First-principles data

Task: estimate the r2SCAN + SOC result for conduction electrons in W2MoS6 [#156] (remark: The undoped crystal's own electrons and holes change the coefficient by 10 μV/K or more up to 10¹⁸ per cm³ at 900 K, and the second set's often at heavier doping and lower temperature too. Those values hang on the gap, and on giving electrons and holes the same relaxation time. r2SCAN usually makes a gap too narrow. HSE06 gives these bands a gap of 1.35 eV).
Answer: max. power factor/τ (Seebeck magnitude ≥ 100 μV/K, T = 300 K) 7.8 ×10¹⁰ W/(m K² s)

Task: estimate the r2SCAN + SOC result for MnRhAu2 [#123].
Answer: magnetocrystalline anisotropy constant 0.059 MJ/m³ and MCA energy 0.023 meV per magnetic atom

Q: What does r²SCAN give for Ca7In2Ga [#15]?
A: The Ga quadrupolar coupling magnitude is 14.7 MHz and the max. NQR freq. (Ga) is 7.33 MHz.

Task: estimate the r²SCAN result for NiPt3 [#25].
Answer: number of electrons in occupied 3d states per Ni atom 8.7, nickel 3d band centre (filled states only, Fermi level at zero) -2.13 eV, number of electrons in occupied 5d states per Pt atom 9.0 and platinum 5d band centre (filled states only, Fermi level at zero) -3.50 eV

Task: estimate the r²SCAN result for Pd2PtAl2 [Cmc21].
Answer: Vzz at the Pt nucleus 9.24 ×10²¹ V/m² and Pt-site field-gradient asymmetry parameter 0.62

Task: estimate the r2SCAN + SOC result for p-type transport in Y2Te4O11 [#15].
Answer: (S²σ/τ)_max at T = 600 K 10 ×10¹⁰ W/(m K² s)

Q: What does r2SCAN+rVV10 give for SrBi2SnS6 [#146]?
A: The rms vibrational amplitude of strontium along a single axis at T = 298 K is 0.129 Å, the rms vibrational amplitude of bismuth along a single axis at T = 298 K is 0.122 Å, the rms vibrational amplitude of tin along a single axis at T = 298 K is 0.106 Å and the rms vibrational amplitude of sulfur along a single axis at T = 298 K is 0.126 Å.

Q: What does r²SCAN give for Ta2IrSi2 [#12]?
A: The Vzz at the Ir nucleus is 12.7 ×10²¹ V/m², the Ir-site field-gradient asymmetry parameter is 0.95, the Ir quadrupolar coupling magnitude is 251 MHz and the max. NQR freq. (Ir) is 143 MHz.